First-principles data

According to a mean-field microkinetic model on optB88-vdW//rev-vdW-DF2 (worse than guessing on published processes), thermal ALD of TaN on N-terminated ε-TaN(10-11) from TaF5, then H2, then NH3 (doses: 10 Pa for 2 s then 100 Pa for 10 s then 100 Pa for 10 s, with 5 s purges) (remark: this model missed its lab check; the model lacks some of a nitride's states, so a lack of growth may be false; self-limited growth, off the film's composition) has a net GPC (N, 400 °C) of 0.79 atoms/nm² and a net GPC (Ta, 400 °C) of 0.53 atoms/nm².